We ran hybrid DFT (HSE06) on monoclinic RbGa3Te4 (P2/m) and found that its calculated smallest valence-to-conduction band separation at the same k-point is 1.27 eV. We ran hybrid DFT (HSE06) on cubic ScPtP (F-43m) and found that its calculated smallest valence-to-conduction band separation at the same k-point is 0.61 eV and its calculated E_gap with SO coupling is 0.44 eV. When Be4PTe2I (I-42m) is calculated with hybrid DFT (HSE06), the calculated smallest valence-to-conduction band separation at the same k-point is 2.48 eV and the calculated E_gap with SO coupling is 2.08 eV. When NaAl7ON7H (C2/m) is calculated with hybrid DFT (HSE06), the calculated smallest valence-to-conduction band separation at the same k-point is 4.78 eV.